transition-state theory on HSE06-D3(BJ)//r2SCAN+rVV10 gives the reaction SiH2Cl2(g) → SiHCl2* + H* (dissociative adsorption; SiHCl2 goes to the Si adatom and H to the Si rest atom) at an adatom and the nearest rest atom (bare Si and bare Si) on clean Si(111)-2x2, adatom model (1.54 nm² cell) (remark: r2SCAN+rVV10 missed its lab check on barriers) a log10 of the rate constant of crossing the barrier in s⁻¹ (from the adsorbed state, 800 °C) of 9.6 and a log10 of the rate constant of crossing the barrier in s⁻¹ (from the adsorbed state, 1000 °C) of 10.0.